Calculated properties

C₃H₅AuClN (P2₁/m, monoclinic), at 2 gigapascals; HSE06+D3; longest C bond length in the first coordination shell 1.152 Å; dilatation ΔV/V -13.25 %
Co5GaC2 (Immm), +1% biaxial strain in the (001) plane; PBEsol; longest C bond length in the first coordination shell 2.110 Å; out-of-plane strain ε_⊥ for the (001) orientation -1.240 %
V₃PbC (Cmcm, orthorhombic), at 8 gigapascals; r²SCAN; longest C bond length in the first coordination shell 2.004 Å; dilatation ΔV/V -5.177 %
C₈H₈N₂O₂ (C2/c, monoclinic), at 1.5 gigapascals; r2SCAN+D3(BJ); longest C bond length in the first coordination shell 1.449 Å; dilatation ΔV/V -7.894 %
C₁₂H₄F₄Cl₂Se₂ (P1̄, triclinic), uniaxial [010] strain of -0.5%; HSE06+D3; longest C bond length in the first coordination shell 1.393 Å; average lateral strain 0.101 %
C₁₈H₁₂N₄ (P1̄, triclinic), at 0.5 gigapascals; r2SCAN+D3(BJ); longest C bond length in the first coordination shell 1.440 Å; dilatation ΔV/V -4.035 %
C₇H₁₂Cl₆N₆O₆ (C2, monoclinic), at 2 gigapascals; r2SCAN+D3(BJ); longest C bond length in the first coordination shell 1.787 Å; dilatation ΔV/V -8.814 %
Ta₂Mo₄C₃ (C2/m, monoclinic), -2.4% (001) biaxial strain; r²SCAN; longest C bond length in the first coordination shell 2.152 Å; out-of-plane strain ε_⊥ for the (001) orientation 1.969 %